DFT results

Compound; Symmetry; Method; Shear modulus [GPa]; Young's modulus [GPa]
Co8AlSi4; R-3m; DFT-r2SCAN; 98; 255
CrIrGa; P-62m; DFT-r2SCAN; 86; 223
MnP-type iron(II) sulfide; Pnma; r2SCAN+rVV10; 45; 116
RuNbO4; I41md; DFT-PBEsol; 103; 272
molybdenum trifluoride (MoF3); R-3c; r2SCAN+U+rVV10; 21; 53
Zn2V4O9; P-1; r2SCAN+U; 80.2; 213
LiNiO2; P21/c; r2SCAN+U; 83; 208
cobalt monoboride (CoB); R-3m; DFT-r2SCAN; 100; 262
ordered Mg0.5Zn0.5Mn; P3m1; DFT-r2SCAN; 45; 109
Fe5NiRh3Ga; Amm2; DFT-r2SCAN; 68; 182
TlAgCd6O8; Fm-3m; DFT-r2SCAN; 39; 108
iron(III) metaphosphate (FeP3O9); Cc; r2SCAN+U; 49; 115
Hf3V2O8; P2/c; DFT-r2SCAN; 75; 196
CuMgCdInSe4; I-4; r2SCAN+rVV10; 19; 51
Mn2TiGe; Fm-3m; DFT-r2SCAN; 53; 134
Ca2Bi2(PO4)3Cl; P1; r2SCAN+rVV10; 24; 63